Within r²SCAN, CrV4S8 (P63/mmc) is found to have a bulk over shear modulus of 1.06, a longitudinal sound speed of 6.09 km/s, a transverse sound speed of 3.94 km/s, a mean sound speed of 4.32 km/s, a Debye temperature of 507 K and a minimum lattice thermal conductivity of 1.2 W/(m K).
Within r²SCAN, MgPt(BO3)2 (R-3) is found to have an elastic constant (C11) of 370 GPa, an elastic constant (C12) of 115 GPa, an elastic constant (C13) of 97.9 GPa, an elastic constant (C33) of 197 GPa, an elastic constant (C44) of 80.6 GPa and an elastic constant (C14) of 33.7 GPa.
Pd₅CuAl₆ (Cmmm, No. 65) was studied in r²SCAN, where its volume equals 14.0 Å³/atom.
Pb₄GeS₅ (I4, No. 79) was studied in r²SCAN+rVV10, where its field gradient Vzz (Pb) equals 1.59 ×10²¹ V/m², its field gradient's asymmetry (Pb) equals 0.43, its field gradient Vzz (Ge) equals -11.2 ×10²¹ V/m², its field gradient's asymmetry (Ge) equals 0.00, its quadrupole coupling size (Ge) equals 53.3 MHz and its highest NQR line (Ge) equals 8.88 MHz.